Computed values

compound, space group, system, functional, result
Ag2CdGeSeTe3, Cm, +2% uniaxial strain along [100], r²SCAN, maximum first-shell Se–neighbour separation r_max 2.761 Å; mean transverse strain ε_trans -0.707 %
Ag₂InGaSe₂Te₂, #5, +1% (001) biaxial strain, HSE, maximum first-shell Se–neighbour separation r_max 2.766 Å; strain perpendicular to the (001) plane -0.829 %
Mo3SSe4Te, Cm, -1.2% biaxial strain in the (100) plane, r2SCAN+D3(BJ), maximum first-shell Se–neighbour separation r_max 2.543 Å; strain perpendicular to the (100) plane 1.042 %
Te₂SeSO₈, #8, -, r²SCAN, maximum first-shell Se–neighbour separation r_max 1.721 Å
SrCu₂SiS₃Se, #1, -0.8% (001) biaxial strain, r²SCAN, maximum first-shell Se–neighbour separation r_max 2.352 Å; strain perpendicular to the (001) plane 0.707 %
BiSbSTeSe, #8, -1% (100) biaxial strain, r2SCAN+D3(BJ), maximum first-shell Se–neighbour separation r_max 3.120 Å; strain perpendicular to the (100) plane 1.050 %
cesium titanium selenide Cs₂TiSe₃, #63, +2% (010) biaxial strain, HSE, maximum first-shell Se–neighbour separation r_max 2.543 Å; strain perpendicular to the (010) plane -1.443 %
barium yttrium copper selenide BaYCuSe₃, #63, -2% (001) biaxial strain, r²SCAN, maximum first-shell Se–neighbour separation r_max 2.840 Å; strain perpendicular to the (001) plane 1.014 %
Cu₂InGaSe₂Te₂, #5, -3% (001) biaxial strain, r²SCAN, maximum first-shell Se–neighbour separation r_max 2.631 Å; strain perpendicular to the (001) plane 2.474 %
BeInAlTeSe3, P1, at 6 GPa, r²SCAN, maximum first-shell Se–neighbour separation r_max 2.562 Å; relative volume change -10.42 %
MgZnSSe, Pmm2, at 0.5 GPa, r²SCAN, maximum first-shell Se–neighbour separation r_max 2.534 Å; relative volume change -0.784 %
Ag₂Ga₂SeSTe₂, #5, -0.5% (001) biaxial strain, HSE, maximum first-shell Se–neighbour separation r_max 2.753 Å; strain perpendicular to the (001) plane 0.506 %
sodium magnesium zirconium selenide Na₂MgZrSe₄, #10, -0.5% (010) biaxial strain, r²SCAN, maximum first-shell Se–neighbour separation r_max 2.994 Å; strain perpendicular to the (010) plane 0.251 %
LiInSSe, I212121, -, r²SCAN, maximum first-shell Se–neighbour separation r_max 2.584 Å
CuAg₃Si₂Se₆, #1, -, HSE, maximum first-shell Se–neighbour separation r_max 2.735 Å
Ca3Tl3SeS2Cl3, Cm, +2% uniaxial strain along [100], r2SCAN+rVV10, maximum first-shell Se–neighbour separation r_max 3.065 Å; mean transverse strain ε_trans -0.583 %
InGa₅Se₅S, #8, pressurized to 3 GPa, r2SCAN+D3(BJ), maximum first-shell Se–neighbour separation r_max 2.608 Å; relative volume change -7.534 %
sodium copper selenide NaCuSe, #63, -, r²SCAN, maximum first-shell Se–neighbour separation r_max 2.269 Å
Mg5SSe4, Immm, -, r²SCAN, maximum first-shell Se–neighbour separation r_max 2.753 Å
CdBe₂S₂Se, #44, -1.6% strain applied along the [100] axis, r²SCAN, maximum first-shell Se–neighbour separation r_max 2.239 Å; mean transverse strain ε_trans 0.343 %
selenium (Se), #12, pressurized to 3 GPa, rVV10, maximum first-shell Se–neighbour separation r_max 2.399 Å; relative volume change -12.40 %